DFT results

| Crystal | Symmetry | Method | Remark | Average high-frequency dielectric constant | Direction-averaged n(0) |
|---|---|---|---|---|---|
| Ca₂CdAsSb | Cmc2₁, No. 36 | r2SCAN | doubtful | 9.948 | 3.154 |